HSE06 on r²SCAN geometries gives Si on As's site at the Ga core of the Lomer edge dislocation in GaAs (F-43m) (Burgers vector 1/2⟨110⟩, line along ⟨110⟩, glide plane (001), core structure: 5/7 ring, one defect per 16.0 Å of line) (remark: the same calculation in r2SCAN missed its lab check in Si; may be much too strong, as the cell's other dislocations add to the shear; includes the potential of a charged line, which depends on the cell; the crystal between the cell's cores is strongly sheared) a binding energy to the dislocation in charge state -1 (positive = attractive) of 0.14 eV.

dielectric-dependent r²SCAN hybrid on r²SCAN geometries predicts that As on N's site at the perfect basal screw dislocation in hexagonal GaN (No. 186) (Burgers vector 1/3⟨11-20⟩, line along ⟨11-20⟩, core structure: shuffle set, in the middle of a six-membered ring, one defect per 12.7 Å of line) (remark: the same calculation in r2SCAN missed its lab check in Si) has a binding energy to the dislocation in charge state 0 (positive = attractive) of 1.33 eV.

r2SCAN predicts that interstitial Li at the threading edge (a-type) dislocation in SiC (P63mc) (4H polytype, Burgers vector 1/3⟨11-20⟩, line along [0001], glide plane (1-100), lowest core structure found, one defect per 10.1 Å of line) (remark: this method missed its lab check in Si; the clean core has a lower form, which was corrected for; may not be converged with the cell's size; a better reconstructed core would probably bind less) has a binding energy to the dislocation (positive = attractive) at a Fermi level 0.69 eV above the VBM of 2.32 eV and a binding energy to the dislocation (positive = attractive) at a Fermi level 1.38 eV above the VBM of 3.16 eV.

HSE06 on r²SCAN geometries gives Cr on Si's site at the 90° Shockley partial in cubic Si (No. 227) (Burgers vector 1/6⟨112⟩, line along ⟨110⟩, glide plane (111), core structure: glide set, with the double-period reconstruction, one defect per 15.4 Å of line) (remark: the same calculation in r2SCAN missed its lab check) a binding energy to the dislocation (positive = attractive) for a mid-gap Fermi level, charge state -1 at the core and 0 in the bulk of 0.86 eV, a binding energy to the dislocation in charge state 0 (positive = attractive) of 0.59 eV and a binding energy to the dislocation in charge state -1 (positive = attractive) of 1.16 eV.